Computed values

We ran transition-state theory on r2SCAN+rVV10 on the reaction B-N + HBr → B-Br + H-N of one molecule with one B-N bond in amorphous sp²-bonded BN (at one 1.48 Å bond picked as typical, with the attacked B bonded to 3 N, and the leaving N to 3 B at angles of 105° and 108° to the bond) (remark: not checked against measurements; the glass is a bond-switching model; may be several orders of magnitude too high; the highest of 3 saddles; rough, as the saddle's unstable mode wasn't resolved; no tunnelling or back reaction) and found that its log10 rate coefficient (s⁻¹, molecule already at the bond, 25 °C) is -28.0 and its log10 of the rate in s⁻¹, normalized per bond, at the equilibrium gas loading for 1 bar and 25 °C is -36.2.
When SiI₂ adsorbed on CsCl-type RuSi(110), Ru/Si termination, Si precoverage 10.3 nm⁻² (cell cross-section 0.97 nm^2) is calculated with rev-vdW-DF2, the Bader net charge Q_ads is -0.07 e, the change in surface work function after adsorption is 0.06 eV and the top harmonic vibrational frequency of the adsorbed species is 368 cm⁻¹.
We ran rev-vdW-DF2 + harmonic transition-state theory on subsurface B migration toward the Si-terminated (112) surface of tetragonal-phase WSi₂ (1.2 at./nm² of B, subsurface-to-surface migration between the most stable sites, starting depth up to 2.15 Å) (remark: not checked against measurements) and found that its log10 k (k in s⁻¹) at 200 °C is 4.9, its log10 k (k in s⁻¹) at 300 °C is 6.4 and its log10 k (k in s⁻¹) at 400 °C is 7.5.
We ran ωB97X-D3(BJ) on the gas-phase conversion of Al(CH₃)₃ to Al(CH₃S)(CH₃)₂ via protonolysis by CH₃SH with release of CH₄ and found that its length of the reacting Al–C bond in the first reactant is 1.96 Å, its Mayer bond order of the reacting Al-C bond in the first reactant is 1.05, its first reactant's Hirshfeld charge on aluminum is 0.59 e, its length of the reacting H–S bond in the second reactant is 1.34 Å and its H–S Mayer bond order in the second reactant (reacting bond) is 0.98.
We ran rev-vdW-DF2 on the band of the antisymmetric Si-C stretch of CH3 bonded to Si (mixed with the rock of CH3 bonded to Si; skeletal bend at Si bonded to two C and two O; one mode per cell) at the reacting site after the step O-H* + SiMe3(OMe) → O-SiMe2(OMe)* + CH4 on α-cristobalite SiO₂(101) with a single-silanol density of 4.9 nm⁻² (supercell cross-section 1.6 nm²) (remark: such values missed their lab check in r2SCAN+rVV10; the product may have lower forms) and found that its ν̃_harm is 796 cm⁻¹.
We ran binary-encounter-Bethe (BEB) theory on G0W0 levels//ωB97X-D3(BJ) on gaseous Zr(NH2)4 (name: tetraamidozirconium) (remark: not checked against measurements) and found that its total cross section for ionization by electron impact at 70 eV is 17.1 Å², its total cross section for ionization by electron impact at 100 eV is 16.7 Å², its total cross section for ionization by electron impact at 200 eV is 13.3 Å², its total cross section for ionization by electron impact at 500 eV is 7.84 Å² and its total cross section for ionization by electron impact at 1000 eV is 4.76 Å².
We ran HSE06 on r2SCAN geometries on a Ga atom (bonded to 4 O; 2.31 Å from the defect) at an O vacancy (charge +2; the missing O was bonded to 3 Ga; nearest metals Ga at 1.7 Å, Ga at 2.3 Å, Ga at 2.3 Å, Ga at 3.4 Å and Ga at 3.6 Å) in a-In–Ga–Zn–O with cation ratio In:Ga:Zn = 1:4:1 (remark: such values missed their lab check; a learned potential made the glass) and found that its ⁷¹Ga quadrupolar coupling constant C_Q is 20.9 MHz.
We ran r2SCAN+rVV10 on polar orthorhombic (Pca21) ZrO₂ with La on 6.25% of the cation sites and compensating vacancies on 1.56% of the O sites (Zr₃₀La₂O₆₃ SQS supercell, one configuration, matched to the polar phase's (001) plane at -1% biaxial strain, own lowest-energy orientation) and found that its mean qB(La) is 2.13 e, its mean qB(Zr) is 2.68 e and its mean qB(O) is -1.34 e.
We ran DFT-r2SCAN on Mo substituting for Rh at the Σ3 (111)[1-10] symmetric tilt grain boundary in CsCl-type RhAl (one solute atom per 0.61 nm²) (remark: not checked against measurements; the fracture surfaces are metastable) and found that its Rice-Wang strengthening energy per solute atom (positive = strengthening, negative = embrittling), solute in its most stable site on either fracture surface is 0.68 eV, its areal change in separation energy caused by the solute, for the most favorable site on either fracture surface is 0.18 J m-2 and its fracture-surface segregation energy, lowest over the sites of both surfaces, relative to substitutional solute in bulk RhAl (negative = attractive) is 0.07 eV.
When an O atom (bonded to 3 Ga; 2.44 Å from the defect) at an O vacancy with one H 2.6 Å away (charge -1; as H on metal; the missing O was bonded to 4 Ga; the metals nearest to the vacant site are Ga at 1.5 Å, Ga at 1.8 Å, Ga at 2.3 Å, Ga at 2.3 Å and Ga at 3.3 Å) in a-Ga₂O₃ is calculated with DFT-r2SCAN (remark: not checked against measurements; a learned potential made the glass; metals trap two of the electrons; without the cell's charged background, about 0.2 eV higher per unit of positive charge; with the core hole its sign may differ), the initial-state O 1s binding energy relative to the average for oxygen in the defect-free film is 0.12 eV and the initial-state O 1s core-level shift (CLS) from the same atom's binding energy in the pristine structure is 0.33 eV.
When W on Hf's site next to a vacancy of O in monoclinic HfO2 [P21/c] (charge 0, spin 1, on the O site with 4 Hf at a mean 2.20 Å, about C1 symmetry, nucleus: Hf with 7 O at 2.04 to 2.27 Å, 3.33 Å from the atom with the most spin) is calculated with DD-PBE0 on HSE06 geometries (remark: hardly checked against measurements for such a metal; the isotropic part lacks core polarization), the isotropic hyperfine coupling constant of ¹⁷⁷Hf is 6.08 MHz and the dipolar ¹⁷⁷Hf hyperfine coupling constant T (A∥ = a_iso + 2T) is 0.27 MHz.
We ran ωB97M-V/SMD//B3LYP-D4 on the initial intermediate in aqueous-phase Ta–O bond breaking by H₃PO₄ in the TaO(OH)₂–OTaO(OH)₂ cluster model of Ta₂O₅ (no further explicit waters, etchant at 1 mol/L, a path on which the metal first binds the new group; at this point: with the bond whole and a new group other than water on the metal) and found that its Wiberg bond order between the central Ta and the leaving O is 0.80, its q_IAO(central Ta) is 1.97 e and its IAO charge q(O) of the leaving atom is -0.81 e.
When a Br atom (bonded to 4 Ta of the surface) of reacted HBr (split into Br (on Ta) and H (on Ta)) on clean Ta(110) (0.81 nm⁻² coverage) is calculated with PBEsol ΔSCF on r2SCAN+rVV10 geometries (remark: not checked against measurements; other products may be lower), the Br 3d5/2 binding energy shift relative to Br bonded to H in gas-phase HBr (work function of the adsorbate-free surface added) is -2.35 eV.
We ran DD-PBE0 on HSE06 geometries on a W_Hf-V_O pair in ordered Hf₀.₅Zr₀.₅O₂ [Pc, #7] (polar orthorhombic phase, Hf and Zr in alternate (001) planes, charge +1, spin 1/2, on the O site with 2 Hf and 2 Zr at a mean 2.19 Å, about C1 symmetry, nucleus: Zr with 6 O at 2.06 to 2.23 Å, 3.41 Å from the atom with the most spin) (remark: hardly checked against measurements for such a metal; the isotropic part is numerically unsure by about 3 MHz; the isotropic part lacks core polarization) and found that its a_iso(⁹¹Zr) is 12.3 MHz.
We ran r2SCAN+rVV10 on the reaction W-O + H2O → W-OH + H-O of one molecule with one W-O bond in WO₃ (amorphous) (W–O bond length 1.69 Å (typical site), attacked W coordination 5 O, leaving O coordination 1 W) (remark: not checked against measurements; a learned potential made the glass; its cells are open ones, with large voids; the search is unsure in glasses with a metal) and found that its encounter complex energy relative to the infinitely separated molecule and glass is -0.73 eV.
We ran DFT-r2SCAN on an O atom (bonded to 2 Ga and 1 Zn at 1.83 to 2.03 Å) in amorphous Ga-Zn oxide (Ga:Zn = 5:1) (defect-free, quenched sample 3) (remark: such values missed their lab check; a learned potential made the glass) and found that its NQCC C_Q for ¹⁷O is 5.71 MHz and its electric field gradient asymmetry parameter is 0.55.
When the Ga_Ni defect in orthorhombic dinickel silicide [Pnma, #62] (most stable of the symmetry-inequivalent sites, chemical-potential limits from the pure elements or the onset of spontaneous vacancies, other compounds neglected) is calculated with RPBE on r2SCAN geometries (remark: not checked against measurements), the solution energy of Ga under Ni-rich conditions, relative to bulk Ga is 1.63 eV and the solution energy of Ga under Si-rich conditions, relative to bulk Ga is 0.86 eV.
When a freestanding 1.21-nm-diameter nanowire oriented along the [110] direction of cubic intermetallic OsAl [Pm-3m, #221] (wire stoichiometry Al₁₈Os₁₈, 36 atoms in the 1D unit cell) is calculated with PBEsol on rescaled r2SCAN geometries (remark: not checked against measurements), the E − E_bulk per atom at 0 K is 0.852 eV per atom and the excess energy normalized by the nominal surface area at 0 K is 3.06 J m-2.
We ran r2SCAN+rVV10 on β-Si₃N₄(10-10) with 1.5 HBr/nm² adsorbed on the bare surface (1.32 nm^2 surface supercell) (remark: a rebuilt layer, which a real surface needn't reach; from a provisional projection) and found that its initial mean ICOHP of intact Si–N backbonds, surface Si later bonded to 1 added Br is -9.75 eV and its mean ICOHP of the intact Si–N back bonds after modification, for surface Si bonded to 1 added Br is -8.05 eV.
We ran DFT-HSE06 on the Hg_Zr defect in monoclinic zirconia (charge -1, spin 1/2, about C1 symmetry, nucleus: Zr with 7 O at 2.01 to 2.33 Å, 4.67 Å from the atom with the most spin) (remark: this charge is never the stable one; the isotropic part lacks core polarization) and found that its axial hyperfine parameter b of ⁹¹Zr (defined by A∥ = a + 2b) is -2.85 MHz.
We ran LAK on r2SCAN geometries on Ta-doped MgZnO₂ (Pmc2₁), 6.25% Ta_Mg, 1.3×10²¹ cm⁻³ (ordered alloy, periodic array of neutral dopants, at the undoped r2SCAN lattice, site symmetry 1, no spin-orbit coupling) (remark: not checked against measurements; another form is close in energy, and other methods may prefer it) and found that its center of gravity of the tantalum d level in the conduction band referenced to the valence band maximum is 5.04 eV, its E_bottom(Ta d level in CB) − EV is 4.57 eV, its upper limit of the conduction-band Ta d level above the valence band maximum (VBM) is 5.51 eV, its filling factor of the Ta d level inside the conduction band (CB) is 0.0 % and its Ta character of the Ta d level in the conduction band is 55 %.
When an MFM capacitor at V = 0 (film: Pca21 Hf₀.₅Zr₀.₅O₂ (001), both electrodes: Mo (110)) (8 cation planes thick, ordered alloy, bcc Mo strained to fit the film, abrupt single-domain model, polarization counted from cubic fluorite, with Ti in place of the metal of the electrode's first plane at its top interface, polarized away from the top interface, planes counted from the interface that the polarization points away from) is calculated with r2SCAN+rVV10 (remark: not checked against measurements), the layer-resolved density of states at EF for cation layer 7 is 0.0082 per eV per cation and the layer-resolved density of states at EF for cation layer 8 is 0.15 per eV per cation.
We ran DFT-r2SCAN on a Ga atom (neighbours O at 1.82, 1.86, 1.88 and 1.97 Å; nearest metal Ga at 2.75 Å; 2.55 Å from the defect) at an O vacancy (charge +2; the missing O was bonded to 1 In and 2 Ga; nearest metals Ga at 2.4 Å, Ga at 2.6 Å, In at 2.6 Å, In at 3.0 Å and Ga at 3.1 Å) in a-InGaO (In:Ga = 1:5) (remark: not checked against measurements; a learned potential made the glass; includes a lasting rearrangement of the glass; without the cell's charged background, about 0.2 eV higher per unit of positive charge; with the core hole its sign may differ) and found that its initial-state Ga 1s binding energy relative to the average for gallium in the defect-free film is 0.60 eV and its initial-state Ga 1s core-level shift (CLS) from the same atom's binding energy in the pristine structure is 0.59 eV.
When interstitial H (3.3 Å into the electrode from the electrode's outer plane; nearest its centre are H at 0.0 Å, Mo at 1.9 Å and Mo at 1.9 Å) in a stack of Mo(110)–amorphous Al₂O₃–Mo(110) junction with O added at an areal density of 6.2 nm⁻² is calculated with PBEsol on r2SCAN geometries (remark: atoms' shifts narrowly missed their lab check; one small model of the interface; the stack has a lower, rebuilt form), the initial-state contribution to the defect-induced Mo 3d binding-energy shift ΔEB, averaged over 3 atoms at a distance of 3.6 Å from the defect center is 0.01 eV, the defect-induced initial-state Mo 3d core-level shift for one atom 3.7 Å from the defect center is 0.00 eV, the defect-induced initial-state Mo 3d core-level shift for one atom 3.8 Å from the defect center is 0.00 eV and the defect-induced initial-state Mo 3d core-level shift for one atom 3.9 Å from the defect center is -0.03 eV.